Simulation summary

At the LAK on r²SCAN geometries level, an O atom (bonded to 3 Ga at 1.85 to 1.94 Å) in amorphous In-Ga-O with In:Ga = 1:5 (sample 3, generated by quenching, no defect introduced) (remark: such values missed their lab check; a learned potential made the glass) shows a NQCC C_Q for ¹⁷O of 5.81 MHz.
At the hybrid DFT (HSE06) level, a Lu–Zr defect pair (Lu<sub>Hf</sub>–Zr<sub>Hf</sub>) in monoclinic hafnium(IV) oxide in #14 (charge +1, spin 1, about C1 symmetry, nucleus: O with 2 Hf at 2.11 to 2.27 Å and 1 Lu at 2.25 Å, with the most spin) shows a ¹⁷O HFC principal value A<sub>ii</sub> (lowest in magnitude) of 34.4 MHz, a ¹⁷O A-tensor eigenvalue of intermediate magnitude of 37.1 MHz, a ¹⁷O HFC principal value A<sub>ii</sub> (greatest in magnitude) of -141 MHz and a core-polarization contribution to the ¹⁷O isotropic hyperfine coupling constant of 51.0 MHz.
According to r²SCAN+rVV10, initially bare tetragonal SrTiO3(001), TiO2-ended, after adsorbing 2.5 HCl per nm² (1.21 nm² cell) has a shift of the vacuum level from the unmodified surface, relative to the potential deep in the slab of 1.31 eV.
At the TASK on r²SCAN+rVV10 geometries level, a tetragonal P4mm PbZr<sub>0.5</sub>Ti<sub>0.5</sub>O<sub>3</sub>(001) slab between two Rh-terminated RhAl(001) contacts held at the same potential (16 cation planes thick, ending in (Zr,Ti)O2 below and PbO above, ordered alloy, CsCl-type RhAl strained to fit the film, abrupt single-domain model, polarized toward the top interface) (remark: the same calculation in HSE06 missed its lab check; the electrode is strained by up to 5.2%) shows an n-type Schottky barrier with polarisation pointing away from the interface of 1.81 eV, an n-type SBH (polarization into the interface) of 1.25 eV, a hole barrier height for polarization directed away from the interface of 1.61 eV and a Φ<sub>p</sub> (P pointing toward the interface) of 2.17 eV.